Q: What does r²SCAN+rVV10 give for a surface Ir atom (bonded to O and 9 Ir, and to N of the adsorbate; 1.1 Å below the adsorbate-free surface's top heavy atom; one of 2 alike) beside adsorbed atomic N on Ir(111) surface with a 1/4 ML (2×2) oxygen overlayer in fcc hollow sites (adsorption density 0.98 nm⁻²)?
A: The bonded Ir–O distance is 2.07 Å, the lower end of the Ir–Ir bond-length range is 2.61 Å, the maximum bond distance r$_{max}$(Ir–Ir) is 2.89 Å and the r(Ir_surf–N_ads) is 1.99 Å.